DFT results

[r²SCAN] ordered Hf0.25Zr0.75O2 (P1, triclinic): Δa/a (%) per 1% ΔV/V = 0.29, percent change in lattice parameter b per 1% change in volume = 0.35, axial strain εc (%) at a volume strain of 1% = 0.37
[r2SCAN+SOC] Zn2SiO4 (I-42m), holes: maximum PF/τ at 300 K = 11 ×10¹⁰ W/(m K² s), maximum PF/τ at 600 K = 27 ×10¹⁰ W/(m K² s), maximum PF/τ at 900 K = 39 ×10¹⁰ W/(m K² s)
[r2SCAN+rVV10] TaLaS4 (I41/amd, tetragonal) (remark: has imaginary modes; without LO-TO splitting): ω_max(Γ) = 482 cm⁻¹
[r2SCAN+U] FeSr2F6 (P21/c, monoclinic): F a-axis RMS displacement at 298 K = 0.131 Å, rms displacement of F along the b axis at 298 K = 0.116 Å, rms thermal displacement of F atoms parallel to c at 298 K = 0.120 Å
[r2SCAN+SOC] CoTiAs (Pnma, orthorhombic) (remark: The undoped crystal's own electrons and holes change the coefficient by 10 μV/K or more up to 10²¹ per cm³ at 300 K, up to 10²¹ at 600 K and up to 10²¹ at 900 K, and the second set's often at heavier doping and lower temperature too. Those values, of which some even have their sign reversed, hang on the overlap, and on giving electrons and holes the same relaxation time. r2SCAN can close a real gap. HSE06 gives these bands no gap): a-axis Seebeck coefficient αa (undoped, T = 300 K) = 39 μV K⁻¹, a-axis Seebeck coefficient αa (undoped, T = 600 K) = 29 μV K⁻¹, a-axis Seebeck coefficient αa (undoped, T = 900 K) = 17 μV K⁻¹, Seebeck coefficient Sb of the undoped material at 300 K = -2 μV K⁻¹, Seebeck coefficient Sb of the undoped material at 600 K = -13 μV K⁻¹, Seebeck coefficient Sb of the undoped material at 900 K = -9 μV K⁻¹
[HSE] LaZnB5O10 (P21/c): ε∞ = 3.12, index of refraction (n) = 1.77, refractive index anisotropy (Δn) = 0.042, sub-bandgap reflectance = 0.077, electronic polarisability = 15.7 Å³ per formula unit
[r²SCAN] LiNdTiO4 (P4/nmm), at 600 K: cutoff frequency for 50% of the phonon heat transport in 100 nm grains = 142 cm⁻¹, cutoff frequency for 90% of the phonon heat transport in 100 nm grains = 443 cm⁻¹
[HSE06+SOC] beta-cadmium uranate, n-type carriers: thermoelectric power (TEP) at 300 K with doping of 1e+18 per cubic centimetre = -791 μV K⁻¹, thermoelectric power (TEP) at 300 K with doping of 1e+19 per cubic centimetre = -593 μV K⁻¹, thermoelectric power (TEP) at 300 K with doping of 1e+20 per cubic centimetre = -396 μV K⁻¹, thermoelectric power (TEP) at 300 K with doping of 1e+21 per cubic centimetre = -209 μV K⁻¹